Calculated properties

Within ωB97M-V//r2SCAN+rVV10, the reaction HfCl4 → HfCl3* + Cl* at a full inhibitor layer of CF3C2H4SH (bound by CF3C2H4SH + OH* → C3H4SF3* + H2O; 3.3 per nm²) on non-crystalline HfO2 with 6.7 surface OH groups per square nanometer (1.19 nm² cell) (remark: not checked against measurements; one patch of a glass that a learned potential made) is found to have a reaction energy (from the separated reactants to the adsorbed products) of -0.78 eV.